At the HSE03 level, Hf$_{2}$Ti$_{2}$CrN$_{4}$ [Cm] (remark: doubtful: it includes the strain energy of another functional's geometry) shows a ΔE$_{mix}$ vs. I4/m Ti$_{4}$CrN$_{4}$ and I4/m Hf$_{4}$CrN$_{4}$ of 30.38 meV per atom.